1T-zirconium disulfide (P-3m1) | derived from perturbation theory for the dielectric response (r²SCAN) | largest principal refractive index: 3.10 | maximum principal value of the zirconium Born effective charge tensor: 6.75 e
LiTaN2 (I4_1/amd) | derived from perturbation theory for the dielectric response (r²SCAN) | largest principal refractive index: 3.25 | maximum principal value of the tantalum Born effective charge tensor: 8.81 e
Mo2O6·H2O (P2_1) | derived from perturbation theory for the dielectric response (r²SCAN) | largest principal refractive index: 2.18 | maximum principal value of the molybdenum Born effective charge tensor: 7.30 e
Ta3O7F (Pmmn) | derived from perturbation theory for the dielectric response (r²SCAN) | largest principal refractive index: 2.49 | maximum principal value of the tantalum Born effective charge tensor: 9.77 e
PbSnTe2 (R-3m) | derived from perturbation theory for the dielectric response (r²SCAN) | largest principal refractive index: 5.78 | average Born effective charge of Pb: 6.60 e
ZrOF2·6H2O (P2/m) | derived from perturbation theory for the dielectric response (r²SCAN) | largest principal refractive index: 1.65 | maximum principal value of the zirconium Born effective charge tensor: 7.89 e
SrBi2Te4 (R-3m) | derived from perturbation theory for the dielectric response (r²SCAN) | largest principal refractive index: 3.92 | average Born effective charge of Bi: 4.82 e
TlInS2-II (R-3m) | derived from perturbation theory for the dielectric response (r²SCAN) | largest principal refractive index: 3.24 | average Born effective charge of In: 4.05 e
KPb2SbTe4 (P6_3/mmc) | derived from perturbation theory for the dielectric response (r²SCAN) | largest principal refractive index: 4.38 | average Born effective charge of Sb: 6.64 e
AgInSn2S4 (C2/m) | derived from perturbation theory for the dielectric response (r²SCAN) | largest principal refractive index: 3.44 | average Born effective charge of In: 4.11 e
rhombohedral bismuth telluride (R-3m) | derived from perturbation theory for the dielectric response (r²SCAN) | largest principal refractive index: 5.23 | average Born effective charge of Bi: 5.96 e
TlBiSe2 (R-3m) | derived from perturbation theory for the dielectric response (r²SCAN) | largest principal refractive index: 4.12 | average Born effective charge of Bi: 5.90 e
SnS2 (R-3m) | derived from perturbation theory for the dielectric response (r²SCAN) | largest principal refractive index: 2.73 | average Born effective charge of Sn: 3.85 e
BaHfTeSe2 (Pnma) | derived from perturbation theory for the dielectric response (r²SCAN) | largest principal refractive index: 3.36 | maximum principal value of the hafnium Born effective charge tensor: 7.92 e
Cs2ZrSnTe4 (C2/c) | derived from perturbation theory for the dielectric response (r²SCAN) | largest principal refractive index: 3.03 | maximum principal value of the zirconium Born effective charge tensor: 6.64 e
NaPb2SbTe4 (C2/m) | derived from perturbation theory for the dielectric response (r²SCAN) | largest principal refractive index: 5.13 | average Born effective charge of Sb: 7.80 e